When wurtzite AlN doped with Sc (33.3% of all cation sites), with the dopants restricted to alternating c-planes (unstrained single-domain Al32Sc16N48 supercell) is calculated with r²SCAN+rVV10, the elastic stiffness C11 is 311 GPa, the elastic stiffness C12 is 136 GPa, the elastic stiffness C13 is 132 GPa, the elastic stiffness C33 is 239 GPa and the elastic stiffness C44 is 90 GPa.
When the polar Pca2₁ phase of Hf0.5Zr0.5O2 with 6.25 cat.% La and 6.25 cat.% Ta (0 GPa, Hf14Zr14La2Ta2O64 quasirandom supercell, single configuration, single domain, 1-axis on the long axis, 3-axis on the polarization vector as defined from cubic fluorite) is calculated with r²SCAN (remark: not checked against measurements), the elastic stiffness C11 is 325 GPa, the elastic stiffness C22 is 384 GPa, the elastic stiffness C33 is 370 GPa, the elastic stiffness C23 is 129 GPa, the elastic stiffness C13 is 99 GPa and the elastic stiffness C12 is 129 GPa.
When Ca and Si co-doped wurtzite GaN (12.5% and 12.5% of cation sites, respectively) (fully relaxed, single Ga36Ca6Si6N48 SQS, single domain) is calculated with r²SCAN+rVV10 (remark: not checked against measurements), the elastic stiffness C11 is 297 GPa, the elastic stiffness C12 is 130 GPa, the elastic stiffness C13 is 104 GPa, the elastic stiffness C33 is 320 GPa and the elastic stiffness C44 is 80 GPa.
We ran PBEsol on polar orthorhombic (Pca21) Hf0.5Zr0.5O2 with Sr on 3.12% of the cation sites and compensating vacancies on 1.56% of the O sites ((111) film at -3% biaxial strain, one quasi-random Zr16Hf15SrO63 cell, single domain, axis 1 the long one and 3 along the polarization as counted from fluorite) (remark: not checked against measurements) and found that its elastic stiffness C11 is 411 GPa, its elastic stiffness C22 is 374 GPa, its elastic stiffness C33 is 351 GPa, its elastic stiffness C23 is 124 GPa, its elastic stiffness C13 is 139 GPa and its elastic stiffness C12 is 175 GPa.
We ran r²SCAN on polar orthorhombic (Pca21) ZrO2 with Er on 6.25% of the cation sites and compensating vacancies on 1.56% of the O sites ((111) film at 0% biaxial strain, one quasi-random Zr30Er2O63 cell, single domain, axis 1 the long one and 3 along the polarization as counted from fluorite) (remark: not checked against measurements) and found that its elastic stiffness C11 is 340 GPa, its elastic stiffness C22 is 375 GPa, its elastic stiffness C33 is 375 GPa, its elastic stiffness C23 is 126 GPa, its elastic stiffness C13 is 105 GPa and its elastic stiffness C12 is 136 GPa.
When wz-AlN:La (16.7 at.% of cations) with La in unbroken [0001] columns (unstrained single-domain Al40La8N48 supercell) is calculated with PBEsol (remark: not checked against measurements), the elastic stiffness C11 is 272 GPa, the elastic stiffness C12 is 129 GPa, the elastic stiffness C13 is 95 GPa, the elastic stiffness C33 is 340 GPa and the elastic stiffness C44 is 76 GPa.
When wurtzite-type Al0.75Sc0.25N with boron substituted on 12.5% of the cation sites (fully relaxed, single Al30Sc12B6N48 SQS, single domain) is calculated with r²SCAN (remark: not checked against measurements), the elastic stiffness C11 is 303 GPa, the elastic stiffness C12 is 142 GPa, the elastic stiffness C13 is 126 GPa, the elastic stiffness C33 is 233 GPa and the elastic stiffness C44 is 107 GPa.
We ran r²SCAN+rVV10 on Ge-alloyed polar Pca2₁ Hf0.5Zr0.5O2 with Ge on 6.25% of cation sites ((001)-oriented film, ε = +1% (biaxial), one Hf15Zr15Ge2O64 special quasirandom structure, monodomain, x1 along the long cell axis, x3 along P referenced to fluorite) (remark: not checked against measurements) and found that its elastic stiffness C11 is 259 GPa, its elastic stiffness C22 is 374 GPa, its elastic stiffness C33 is 371 GPa, its elastic stiffness C23 is 127 GPa, its elastic stiffness C13 is 76 GPa and its elastic stiffness C12 is 93 GPa.
When wurtzite AlN with P on 4.17% of the anion sites (stress-free, Al48P2N46 cell, single domain) is calculated with r²SCAN+rVV10 (remark: not checked against measurements), the elastic stiffness C11 is 387 GPa, the elastic stiffness C12 is 137 GPa, the elastic stiffness C13 is 102 GPa, the elastic stiffness C33 is 372 GPa and the elastic stiffness C44 is 115 GPa.
When polar Pca2₁ ZrO2 containing La on 6.25% of cation sites together with compensating O-site vacancies on 1.56% of O sites (0 GPa, Zr30La2O63 quasirandom supercell, single configuration, single domain, 1-axis on the long axis, 3-axis on the polarization vector as defined from cubic fluorite) is calculated with r²SCAN (remark: not checked against measurements), the elastic stiffness C11 is 318 GPa, the elastic stiffness C22 is 351 GPa, the elastic stiffness C33 is 355 GPa, the elastic stiffness C23 is 120 GPa, the elastic stiffness C13 is 98 GPa and the elastic stiffness C12 is 123 GPa.
When polar Pca2₁ HfO2 containing Gd on 12.5% of cation sites together with compensating O-site vacancies on 3.12% of O sites ((001)-oriented film, ε = +2% (biaxial), one Hf28Gd4O62 special quasirandom structure, monodomain, x1 along the long cell axis, x3 along P referenced to fluorite) is calculated with r²SCAN+rVV10 (remark: not checked against measurements), the elastic stiffness C11 is 169 GPa, the elastic stiffness C22 is 316 GPa, the elastic stiffness C33 is 328 GPa, the elastic stiffness C23 is 91 GPa, the elastic stiffness C13 is 49 GPa and the elastic stiffness C12 is 35 GPa.
When polar Pca2₁ Hf0.5Zr0.5O2 containing Eu on 6.25% of cation sites together with compensating O-site vacancies on 1.56% of O sites (0 GPa, Hf15Zr15Eu2O63 quasirandom supercell, single configuration, single domain, 1-axis on the long axis, 3-axis on the polarization vector as defined from cubic fluorite) is calculated with r²SCAN+rVV10 (remark: not checked against measurements), the elastic stiffness C11 is 369 GPa, the elastic stiffness C22 is 377 GPa, the elastic stiffness C33 is 370 GPa, the elastic stiffness C23 is 124 GPa, the elastic stiffness C13 is 114 GPa and the elastic stiffness C12 is 146 GPa.
When Ce-alloyed polar Pca2₁ HfO2 with Ce on 6.25% of cation sites ((001)-oriented film, ε = -3% (biaxial), one Hf30Ce2O64 special quasirandom structure, monodomain, x1 along the long cell axis, x3 along P referenced to fluorite) is calculated with r²SCAN+rVV10 (remark: not checked against measurements), the elastic stiffness C11 is 487 GPa, the elastic stiffness C22 is 416 GPa, the elastic stiffness C33 is 447 GPa, the elastic stiffness C23 is 170 GPa, the elastic stiffness C13 is 160 GPa and the elastic stiffness C12 is 225 GPa.
We ran PBEsol on wurtzite AlN with In on 4.17% of the cation sites (stress-free, one quasi-random Al46In2N48 cell, single domain) (remark: not checked against measurements) and found that its elastic stiffness C11 is 368 GPa, its elastic stiffness C12 is 134 GPa, its elastic stiffness C13 is 106 GPa, its elastic stiffness C33 is 350 GPa and its elastic stiffness C44 is 107 GPa.
When wurtzite-type Al0.67Sc0.33N with lanthanum substituted on 12.5% of the cation sites (fully relaxed, single Al26Sc16La6N48 SQS, single domain) is calculated with LDA (remark: not checked against measurements), the elastic stiffness C11 is 231 GPa, the elastic stiffness C12 is 142 GPa, the elastic stiffness C13 is 122 GPa, the elastic stiffness C33 is 193 GPa and the elastic stiffness C44 is 75 GPa.
When wurtzite-type ZnO with beryllium substituted on 25% of the cation sites ((0001) thin film under -2% biaxial strain, one quasirandom Zn36Be12O48 supercell, monodomain state) is calculated with PBEsol (remark: not checked against measurements; linear only in small strains), the elastic stiffness C11 is 245 GPa, the elastic stiffness C12 is 138 GPa, the elastic stiffness C13 is 116 GPa, the elastic stiffness C33 is 271 GPa and the elastic stiffness C44 is 46 GPa.
When Ca and Sn co-doped wurtzite GaN (12.5% and 12.5% of cation sites, respectively) (fully relaxed, single Ga36Ca6Sn6N48 SQS, single domain) is calculated with LDA (remark: not checked against measurements), the elastic stiffness C11 is 282 GPa, the elastic stiffness C12 is 126 GPa, the elastic stiffness C13 is 104 GPa, the elastic stiffness C33 is 284 GPa and the elastic stiffness C44 is 73 GPa.
When polar orthorhombic (Pca21) ZrO2 with Nb on 12.5% of the cation sites and N on 6.25% of the anion sites (stress-free, one quasi-random Zr28Nb4O60N4 cell, single domain, axis 1 the long one and 3 along the polarization as counted from fluorite) is calculated with HSE06 (remark: not checked against measurements), the elastic stiffness C11 is 338 GPa, the elastic stiffness C22 is 404 GPa, the elastic stiffness C33 is 404 GPa, the elastic stiffness C23 is 132 GPa, the elastic stiffness C13 is 94 GPa and the elastic stiffness C12 is 122 GPa.
We ran r²SCAN+rVV10 on polar orthorhombic (Pca2_1) HfO2, Gd on 12.5% of cation sites, Ce on 6.25% of cation sites, compensating O vacancies on 3.12% of O sites (0 GPa, Hf26Gd4Ce2O62 quasirandom supercell, single configuration, single domain, 1-axis on the long axis, 3-axis on the polarization vector as defined from cubic fluorite) (remark: not checked against measurements; the polar phase is strongly distorted) and found that its elastic stiffness C11 is 364 GPa, its elastic stiffness C22 is 407 GPa, its elastic stiffness C33 is 396 GPa, its elastic stiffness C23 is 139 GPa, its elastic stiffness C13 is 117 GPa and its elastic stiffness C12 is 136 GPa.
We ran LDA on wurtzite GaN with Ca on 8.33% of the cation sites and Ti on 8.33% of the cation sites (stress-free, one quasi-random Ga40Ca4Ti4N48 cell, single domain) (remark: not checked against measurements) and found that its elastic stiffness C11 is 306 GPa, its elastic stiffness C12 is 138 GPa, its elastic stiffness C13 is 112 GPa, its elastic stiffness C33 is 309 GPa and its elastic stiffness C44 is 79 GPa.
When wurtzite AlN with Mg on 16.7% of the cation sites and Hf on 16.7% of the cation sites ((0001) film at +1% biaxial strain, one quasi-random Al32Mg8Hf8N48 cell, single domain) is calculated with r²SCAN (remark: not checked against measurements), the elastic stiffness C11 is 301 GPa, the elastic stiffness C12 is 129 GPa, the elastic stiffness C13 is 118 GPa, the elastic stiffness C33 is 207 GPa and the elastic stiffness C44 is 107 GPa.
When polar orthorhombic (Pca21) HfO2 with Sc on 12.5% of the cation sites and compensating vacancies on 3.12% of the O sites ((111) film at +2% biaxial strain, one quasi-random Hf28Sc4O62 cell, single domain, axis 1 the long one and 3 along the polarization as counted from fluorite) is calculated with r²SCAN (remark: not checked against measurements), the elastic stiffness C11 is 300 GPa, the elastic stiffness C22 is 366 GPa, the elastic stiffness C33 is 364 GPa, the elastic stiffness C23 is 106 GPa, the elastic stiffness C13 is 70 GPa and the elastic stiffness C12 is 107 GPa.
We ran PBEsol on Pca21-phase HfO2 in which Zr fills adjacent cation planes normal to b in turn, on 50% of the cation sites (σ = 0, Hf16Zr16O64 simulation cell, monodomain, direction 1 = longest axis, direction 3 = +P defined from the fluorite structure) (remark: not checked against measurements) and found that its elastic stiffness C11 is 381 GPa, its elastic stiffness C22 is 389 GPa, its elastic stiffness C33 is 377 GPa, its elastic stiffness C23 is 129 GPa, its elastic stiffness C13 is 117 GPa and its elastic stiffness C12 is 151 GPa.
We ran r²SCAN+rVV10 on Zn and Si co-doped wurtzite AlN (8.33% and 8.33% of cation sites, respectively) ((0001) thin film under +1% biaxial strain, one quasirandom Al40Zn4Si4N48 supercell, monodomain state) (remark: not checked against measurements) and found that its elastic stiffness C11 is 378 GPa, its elastic stiffness C12 is 124 GPa, its elastic stiffness C13 is 106 GPa, its elastic stiffness C33 is 353 GPa and its elastic stiffness C44 is 119 GPa.